Calculated properties

formula  symmetry  functional  theoretical band gap [eV]
InCrO<sub>3</sub>  R-3, no. 148  HSE06  3.76
InSnBr<sub>3</sub>  R3c, no. 161  HSE06  3.24